First-principles data

crystal & space group & case & functional & remark & result \\
\hline
an extra Sb atom in amorphous SiBCN with 8% H & - & charge -1, mean over cells' lowest sites & DFT-r2SCAN & this method missed its lab check; the glass is a bond-switching model; the guest binds to a flaw of the glass in some cells; charge or spin leaves the guest in some cells; an electronic state is unsure & distance from Sb to its nearest atom 2.17 Å \\
Nb & Im$\bar{3}$m & substitutional Sb on the Nb site at the 1/2⟨111⟩ screw dislocation, Burgers vector 1/2⟨111⟩, line along ⟨111⟩, one defect per 8.5 Å of line & DFT-PBEsol & - & distance from Sb to its nearest atom (at the core) 2.80 Å; Löwdin charge of Sb (at the core) 0.00 e; distance of its best site from the core's centre 3.2 Å; excess Voronoi volume of its best site in the clean core 0.8 % \\